DFT results

Task: estimate the OFR2 result for Ru₇Pt [P4/mmm, No. 123].
Answer: 589 nm reflectivity 75.62 %, extinction coefficient at 589 nm 6.112, n at 193 nm 0.758 and extinction coefficient at 193 nm 2.312

Task: estimate the r²SCAN result for ScAlPAs [I4₁md, No. 109].
Answer: 589 nm reflectivity 49.34 %, n at 589 nm 5.147, extinction coefficient at 589 nm 1.689, n at 193 nm 1.323 and extinction coefficient at 193 nm 2.407

Task: estimate the GGA-PBEsol result for gold [Fm3̄m, No. 225] (+1.5% biaxial strain in the (111) plane, other dimensions held) (remark: doubtful: two programs disagree under PBEsol).
Answer: 589 nm reflectivity 64.53 %, n at 589 nm 1.062, extinction coefficient at 589 nm 2.779 and n at 193 nm 1.595
Measurements on unstrained Au (Fm-3m) find a refractive index of 0.194 (at 1000 nm, polarization of reflected light).

Task: estimate the GGA-PBEsol result for NiRhAl₄ [P3m1, No. 156].
Answer: 589 nm reflectivity 68.16 %, n at 589 nm 2.185, extinction coefficient at 589 nm 4.160, n at 193 nm 0.830 and extinction coefficient at 193 nm 2.089

Task: estimate the GGA-PBEsol result for Rb₃RuH₆ [Fm3̄m, No. 225] (at 3 GPa).
Answer: 589 nm reflectivity 11.62 %, n at 589 nm 2.035, extinction coefficient at 589 nm 0.011, n at 193 nm 1.428 and extinction coefficient at 193 nm 1.039

Q: What does r²SCAN give for CoPt₂Ni₃Si₆ [P4mm, No. 99] (-1% uniaxial strain along [110])?
A: The 589 nm reflectivity is 51.27 %, the n at 589 nm is 3.453, the extinction coefficient at 589 nm is 2.918, the n at 193 nm is 2.042 and the extinction coefficient at 193 nm is 2.458.

Q: What does SCAN give for Ti₃Fe₄Sn [P4/mmm, No. 123]?
A: The 589 nm reflectivity is 55.52 %, the n at 589 nm is 4.982, the extinction coefficient at 589 nm is 3.003, the n at 193 nm is 1.222 and the extinction coefficient at 193 nm is 2.395.

Q: What does r²SCAN give for Pt₃TeSSe₄ [P3m1, No. 156]?
A: The 589 nm reflectivity is 49.41 %, the n at 589 nm is 3.767, the extinction coefficient at 589 nm is 2.658, the n at 193 nm is 1.900 and the extinction coefficient at 193 nm is 1.711.

Q: What does GGA-PBEsol give for SrNbF6 [Fm-3m] (-3.6% uniaxial strain along [110])?
A: The 589 nm reflectivity is 3.042 %, the n at 589 nm is 1.423, the extinction coefficient at 589 nm is 0.004 and the extinction coefficient at 193 nm is 0.053.

Q: What does r²SCAN give for BaYCrNiO₅ [P4mm, No. 99]?
A: The 589 nm reflectivity is 19.44 %, the n at 589 nm is 2.371, the extinction coefficient at 589 nm is 0.640, the n at 193 nm is 1.959 and the extinction coefficient at 193 nm is 0.901.

Q: What does GGA-PBEsol give for CrRh₂Pb [I4/mmm, No. 139] (+1% biaxial strain in the (001) plane)?
A: The 589 nm reflectivity is 64.40 %, the n at 589 nm is 3.522, the extinction coefficient at 589 nm is 4.373, the n at 193 nm is 1.624 and the extinction coefficient at 193 nm is 1.924.

Task: estimate the WC result for Pd₃Pb [Pm3̄m, No. 221].
Answer: 589 nm reflectivity 70.74 %, n at 589 nm 3.013, extinction coefficient at 589 nm 5.008, n at 193 nm 1.129 and extinction coefficient at 193 nm 1.852